We ran r²SCAN+rVV10 on Ca3Bi4 (space group Cmcm) and found that its formation energy is -0.76 eV atom⁻¹.
When C19H14F3OP (space group P-1, #2) is calculated with r²SCAN+rVV10, the formation energy is -0.25 eV atom⁻¹.
When Au6ClInO8 (space group Fm-3m, #225) is calculated with r²SCAN, the calculated band gap including spin-orbit coupling is 0.00 eV.
When Cu4Ga2MnTi (space group P4/mmm, #123) is calculated with r²SCAN, the Js is 0.45 T and the spin polarisation at the Fermi level is 25 %.
When CoSbTe (space group P2/m, #10) is calculated with r²SCAN, the elastic tensor component C11 is 159 GPa, the elastic tensor component C12 is 76.7 GPa, the elastic tensor component C13 is 45.3 GPa, the elastic tensor component C22 is 164 GPa, the elastic tensor component C23 is 38.2 GPa and the elastic tensor component C33 is 221 GPa.
When Cl6PaSr (space group R-3, #148) is calculated with r²SCAN+rVV10, the calculated smallest direct band-gap energy Eg,dir is 1.28 eV and the calculated band gap including spin-orbit coupling is 1.06 eV.
We ran r²SCAN on In2Mg8Ni (space group Immm, #71) and found that its colour parameter L* is 89, its a* (CIELAB colour) is 0.00, its b* coordinate in CIELAB colour space is -1 and its chroma (C*ab) is 1.
When CsF6HfTl (space group P312, #149) is calculated with r²SCAN, the n(Hf 5d) per atom summed over filled states is 1.5, the normalized first moment of the occupied Hf 5d projected density of states about the VBM is -3.32 eV, the n(F 2p) per atom summed over filled states is 5.6 and the normalized first moment of the occupied F 2p projected density of states about the VBM is -2.31 eV.
When Mg2Pd9Sn (space group P4/mmm, #123) is calculated with r²SCAN, the ⟨V_Bader⟩(Mg) is 5.4 Å³, the ⟨V_Bader⟩(Pd) is 17.8 Å³ and the ⟨V_Bader⟩(Sn) is 15.2 Å³.
When Cu3Ga2 (space group C2/m, #12) is calculated with r²SCAN, the n(Cu 3d) per atom summed over filled states is 9.7, the Cu 3d-band center vs. EF (occupied states) is -3.69 eV, the n(Ga 4s) per atom summed over filled states is 1.2, the Ga 4s-band center vs. EF (occupied states) is -7.22 eV, the n(Ga 4p) per atom summed over filled states is 2.6 and the Ga 4p-band center vs. EF (occupied states) is -4.49 eV.
We ran r²SCAN+rVV10 on Pb2S8Sn3 (space group C2/m, #12) and found that its E_hull is 70 meV per atom, its atomization energy per atom is 3.68 eV atom⁻¹, its volumetric mass density is 5.15 g/cc and its formation energy per atom including spin-orbit coupling is -0.468 eV atom⁻¹.
When Mn3O4Rb2 (space group C2/c, #15) is calculated with r²SCAN+U, the average net Bader charge per Rb atom is 0.80 e, the average net Bader charge per Mn atom is 1.38 e and the average net Bader charge per O atom is -1.44 e.